HfZrO₄ [Cmmm], Ti_Zr center by r2SCAN with HSE06 band edges => transition level above valence band (+1/0) 0.60 eV, transition level below conduction band (+1/0) 4.69 eV, transition level above valence band (0/-1) 3.84 eV, transition level below conduction band (0/-1) 1.45 eV, transition level above valence band (-1/-2) 4.89 eV, transition level below conduction band (-1/-2) 0.40 eV
Sr₂In₂O₅ [C2/m], F_O center, site at 0 0 0, multiplicity 2, Wyckoff letter a by r2SCAN with HSE06 band edges => transition level above valence band (+1/0) 3.01 eV, transition level below conduction band (+1/0) 0.02 eV
ZnInPS [R3m], Zn vacancy by HSE06 hybrid DFT (remark: further charges may be stable) => transition level above valence band (-1/-2) 0.61 eV, transition level below conduction band (-1/-2) 1.08 eV
MoO₃ [Pna2₁], N_O center, site at 0.25 0.27 0.04, multiplicity 4, Wyckoff letter a by r2SCAN with HSE06 band edges => transition level above valence band (+3/+2) 1.61 eV, transition level below conduction band (+3/+2) 1.47 eV
cubic Y2O3 [Ia-3], interstitial Pd by HSE06 hybrid DFT (remark: further charges may be stable) => transition level above valence band (+1/0) 2.90 eV, transition level below conduction band (+1/0) 2.76 eV, transition level above valence band (0/-2) 5.28 eV, transition level below conduction band (0/-2) 0.38 eV
CuAlGeS₄ [I4̄], Al_Ge center by DD-RSH-CAM (remark: further charges may be stable) => transition level above valence band (0/-1) 1.66 eV, transition level below conduction band (0/-1) 2.01 eV
m-HfO₂, Fᵢ-Y_Hf pair by HSE06 hybrid DFT (remark: the host may rearrange around Y_Hf–F_i(-1); Y_Hf–F_i can rearrange into a lower defect) => transition level above valence band (-1/-2) 1.61 eV, transition level below conduction band (-1/-2) 4.07 eV
baddeleyite (ZrO₂), C_O center by r2SCAN meta-GGA => transition level above valence band (+3/-2) 2.20 eV